Q: What does r2SCAN meta-GGA give for Ga3Mo2Sc4C3 (C2/c, monoclinic)?
A: The Ga 4p electron count per atom (filled states) is 2.3, the mean energy of the filled gallium 4p states measured from the Fermi level is -2.51 eV, the C 2p electron count per atom (filled states) is 3.3 and the mean energy of the filled carbon 2p states measured from the Fermi level is -3.44 eV.

Q: What does r2SCAN meta-GGA give for AlPd8Ge2 (Immm, orthorhombic)?
A: The optical reflectivity R at 450 nm is 58 %, the optical reflectivity R at 550 nm is 60 %, the optical reflectivity R at 633 nm is 62 % and the optical reflectivity R at 650 nm is 62 %.